Simulation summary

* Ti-Ni-Cu compound TiNi5Cu2 (space group No. 139), (001) in-plane biaxial strain of +1.6%: r²SCAN+rVV10 energy relative to the unstrained cell 2.654 meV/atom, mean in-plane stress, positive in tension 2.344 GPa